Formula & Case & Theory & Remark & Nuclear quadrupole coupling constant C_Q of ¹⁷O [MHz] \\
\hline
amorphous InGaZnO4 (cooled at 270 K/ps) & O atom (bonded to 2 In, 1 Ga and 1 Zn at 1.89 to 2.21 Å), defect-free, quenched sample 8 & HSE06 on r²SCAN geometries & such values missed their lab check; a learned potential made the glass & 2.92 \\